First-principles data

With DFT (PBE), we obtain for S substituting for Se (site 2 of 3) in CdZn3Se3Te (Pmm2) (1 in 12) a calculated maximum bandgap in the neighbourhood of the Fermi energy of 0.723 eV and a calculated energy of the lowest unoccupied state relative to the highest occupied state of 0.723 eV.